DFT results

| Crystal | System | Method | Remark | Result |
|---|---|---|---|---|
| fluorine-passivated β-Ga$_{2}$O$_{3}$(010) with 11.6 fluorine atoms per nm² | ligand transfer F* + AlCl(CH3)2 → CH3* + AlFCl(CH3), which hands CH3 to a top Ga atom (originally bonded to 3 F and 2 O; already with 1 CH3 in place of as many F), surface unit cell of 1.37 nm² | ωB97M-V//r2SCAN+rVV10 | not checked against measurements; the surface is metastable, as it has a lower form | energy of the most strongly bound state found (relative to the separated reactants) -3.50 eV |
| fluorine-passivated α-Al$_{2}$O$_{3}$(0001) with 10.2 fluorine atoms per nm² | ligand transfer F* + SiCl2(CH3)2 → Cl* + SiFCl(CH3)2, which hands Cl to a top Al atom (originally bonded to 2 O and 2 F), surface unit cell of 1.37 nm² | RPBE//r2SCAN+rVV10 | not checked against measurements; the starting site has a lower form | energy of the most strongly bound state found (relative to the separated reactants) -0.12 eV; reaction energy (from the most strongly bound state found to the separated products) -0.04 eV |
| GaF$_{3}$(01$\bar{1}$2) at its fivefold site | ligand transfer F* + SiCl4 → Cl* + SiFCl3, which hands Cl to a top Ga atom (originally bonded to 5 F), surface unit cell of 2.01 nm² | rev-vdW-DF2//r2SCAN+rVV10 | not checked against measurements | energy of the most strongly bound state found (relative to the separated reactants) -1.46 eV; reaction energy (from the most strongly bound state found to the separated products) 0.74 eV |
| β-ZrF4(100) | ligand transfer F* + Al(CH3)3 → CH3* + AlF(CH3)2, which hands CH3 to a top Zr atom (originally bonded to 6 F), 1.54 nm² cell | r2SCAN+rVV10 | not checked against measurements | energy of the most strongly bound state found (relative to the separated reactants) -1.87 eV; reaction energy (from the most strongly bound state found to the separated products) 2.11 eV |